According to GLLB-SC, AgZn3GaS5 [P1] has a theoretical difference between the direct and fundamental band gaps (GLLB-SC) of 0.00 eV. At the GLLB-SC level, Sr₃OTe₂ [C2/c] shows a theoretical difference between the direct and fundamental band gaps (GLLB-SC) of 0.00 eV. According to GLLB-SC, Ba₃CrO₆ [Cmc2₁] has a theoretical difference between the direct and fundamental band gaps (GLLB-SC) of 0.01 eV. According to GLLB-SC, ZnCN₂ [I-42d] has a theoretical difference between the direct and fundamental band gaps (GLLB-SC) of 0.37 eV.